Computed values

1. gas-phase ion-pair formation e⁻ + SiCl(NHMe) → SiCl⁻ + NHMe⁺ (rearranged) + e⁻: PBE0-D3(BJ)//ωB97X-D3(BJ) (remark: not checked against measurements) 0 K thermochemical threshold energy 8.94 eV